First-principles data

- MoZn₂O₅ (space group C2), at 6 GPa: HSE06 hybrid DFT computed direct gap Eg,dir 3.557 eV
- Ni₂Co₂Cr (space group C2/m): DFT-LDA (remark: doubtful: it includes the strain energy of another functional's geometry) formation energy referenced to the I4/m phases of CrCo₄ and CrNi₄ 35.06 meV/atom
- ordered WS₁.₅Te₀.₅ (space group Pm): r2SCAN+D3(BJ) CBM effective mass 0.55 m0
- RhRu₇ (space group Fm3̄m): HSE12s+SOC density of states N(E) averaged over approximately EF ± 0.2 eV 0.818 states/eV per atom
- ordered AlP₀.₂₅As₀.₇₅ (space group P4̄m2): DFT (PBEsol) static refractive index n(0) averaged over directions 3.038
- LiPS (space group P2₁/m): DFT-LDA enthalpy of formation -0.74 eV/atom
- HfMo₂O₈ (hafnium molybdate) (space group P3̄m1), -3.6% biaxial strain in the (0001) plane: r2SCAN+D3(BJ) E_strain 16.30 meV/atom, mean in-plane stress σ∥ (positive = tensile) -4.482 GPa
- Rh₅Mg (space group P6̄2m), +2% biaxial strain in the (0001) plane: HSE03 computed band gap 0.00 eV
- NiRu₃Ti₂ (space group R3̄m): PET-OMat-S (machine-learned potential) bulk modulus B0 205 GPa
- ordered CaTe₀.₂₅Se₀.₇₅ (space group Pm3̄m): PET-OMat-S (machine-learned potential) average volume per atom 28.2 Å³ per atom
- TaHf₂N₃ (space group C2/m): HSE06 hybrid DFT average volume per atom 11.2 Å³ per atom
- ZnLiRbS₂ (space group C2/c), +1.5% biaxial strain in the (100) plane: PET-MAD-S 1.6 (machine-learned potential) average volume per atom 22.7 Å³ per atom
- PbIn₂BaCl₆ (space group R3): HSE06 hybrid DFT (remark: without LO-TO splitting) highest-frequency Γ mode without LO–TO splitting 221 1/cm
- ordered Mg₀.₄Cd₀.₆Se₀.₄Te₀.₆ (space group Imm2), at 4 GPa: r2SCAN meta-GGA distance from magnesium to the furthest atom in its first coordination sphere 2.710 Å, dilatation ΔV/V -7.537 %
- AlInZnTe₄ (space group I4̄): mTASK mh* (harmonic average over directions) 0.349 m0
- PbHf₂GeO₈ (space group Cmmm): DFT-LDA mh* (harmonic average over directions) 1.870 m0
- PbTiO₃ (lead titanium oxide) (space group Imma): PBEsol+U mean electronic dielectric constant ε∞ 7.396, static refractive index n(0) averaged over directions 2.720 [lab value: PbTiO3 (P4mm): electronic permittivity = 7 (300 K), refractive index = 2.668 (ceramic, at 633 nm)]
- Ge4S2SeTe (space group Cm), at 1 GPa: HSE06 hybrid DFT computed band gap 0.47 eV
- B5P2AsBi2 (space group C2), at 10 GPa: DFT-LDA average volume per atom 13.6 Å³ per atom
- MgTaN2 (space group P4/mmm): DFT (PBEsol) ab-plane electron-phonon resistivity at 300 K 16.47 μΩ-cm, phonon-limited resistivity along the c axis at 300 K 8.383 μΩ-cm, EPC constant λ 0.724, electronic mean free path at T = 300 K 11.58 nm
- Rb₂AsF₅ (space group I4mm), on the lattice of Cs2AsF5: PET-MAD-S 1.6 (machine-learned potential) (remark: without LO-TO splitting) highest-frequency Γ mode without LO–TO splitting 592 1/cm
- Co₆RhPd₃ (space group Amm2): BEEF-vdW (remark: doubtful: it includes the strain energy of another functional's geometry) enthalpy of formation 0.08 eV/atom
- RhRuCaP₂ (space group I4̄m2): HSE06 hybrid DFT computed band gap 0.00 eV
- Pb₃Sn₃S₂Se₄ (space group C2), +1% biaxial strain in the (010) plane, other dimensions held: r2SCAN meta-GGA computed band gap 0.21 eV
- ScAl3N4 (space group Amm2), at 20 GPa: r2SCAN meta-GGA (remark: without LO-TO splitting) highest-frequency Γ mode without LO–TO splitting 813 1/cm
- AlAuSe₂O₈ (space group C2/m): SevenNet-0 (machine-learned potential) (remark: without LO-TO splitting) highest-frequency Γ mode without LO–TO splitting 881 1/cm
- AlGaPd (space group F4̄3m): HISS computed band gap 0.00 eV
- CaSr₂F₆ (space group Immm): AM05 computed band gap 7.05 eV
- Al₂AgTi (space group P6̄m2): DFT-LDA lowest optical phonon frequency at Γ (imaginary shown as negative) 94.93 1/cm
- HfLa₂SrO₆ (space group R3): r2SCAN meta-GGA elastic Debye temperature θD 359.9 K
- SnOsNbLi (space group F4̄3m): r2SCAN meta-GGA mh* (harmonic average over directions) 0.479 m0
- Ag₂SrTe₂ (space group P3̄m1): DFT (PBEsol) enthalpy of formation -0.71 eV/atom